Computed values

| Formula | Symmetry | Case | Functional | Result |
|---|---|---|---|---|
| PtFe₃Hf₄ | Pmmm | ferromagnetic configuration | rMS-RPBEl | density of states within about 0.4 eV of the Fermi energy 0.592 states/eV per atom; spin polarisation near the Fermi level 35.23 %; maximum spin magnetic moment on a single atom 1.195 Bohr magnetons |
| ZnBa₃Se₄ | R3̄c | +1.6% [0001] uniaxial strain | WC | mean atomic volume 31.8 Å3/atom |
| Pb2ZrTiO6 | Pmm2 | -1.5% biaxial strain in the (001) plane | r2SCAN+rVV10 | calculated smallest valence-to-conduction band gap at the same k-point 2.699 eV |
| beta-MoGe2 | I4/mmm | - | DFT (LDA) | K0 184 GPa |
| CeSeF | P63/mmc | - | DFT (LDA) | density of states within about 0.2 eV of the Fermi energy 3.763 states/eV per atom; spin polarisation near the Fermi level 96.05 %; maximum spin magnetic moment on a single atom 0.929 Bohr magnetons |
| actinium oxide (Ac₂O₃) | P3̄m1 | - | DFT-PBEsol | me* 0.31 m_0 |
| BaSrTi2Sn4O12 | I4mm | +2% biaxial strain in the (001) plane | DFT-r2SCAN | calculated smallest valence-to-conduction band gap at the same k-point 1.921 eV |
| Pd₄MgSr₂Sb₃ | P4̄m2 | - | SCAN | density of states within about 0.2 eV of the Fermi energy 0.396 states/eV per atom |